Computed values

We ran r²SCAN on c-BN and found that its CBM effective mass is 0.38 m₀.

We ran optB88-vdW on ordered AgAl0.5In0.5Te2 in I-4 and found that its CBM effective mass is 0.06 m₀.

When rock-salt MgS in Fm-3m is calculated with GGA-PBE, the CBM effective mass is 0.34 m₀.

When CdPbS2 in P-4m2 is calculated with GGA-PBEsol, the CBM effective mass is 0.35 m₀.

We ran MS2 on SrMg2N2 in P-3m1 (using the CaMg2N2 cell parameters) and found that its CBM effective mass is 0.49 m₀.

When In2GaN3 in P-3m1 is calculated with LDA (remark: doubtful: the gap is so narrow that the bands may be inverted), the CBM effective mass is 0.22 m₀.

We ran PBEsol+D3(BJ) on ordered Ga0.5Al0.5Sb in P-4m2 (biaxial ε_∥ = +1.2%, (001) plane) and found that its CBM effective mass is 0.11 m₀.

We ran GGA-PBEsol on 2H-SiC (+1.5% shear deformation between [0001] and [11-20]) and found that its CBM effective mass is 0.35 m₀. In experiments on unstrained SiC (phase not stated), the electron mass is 0.6 m_e.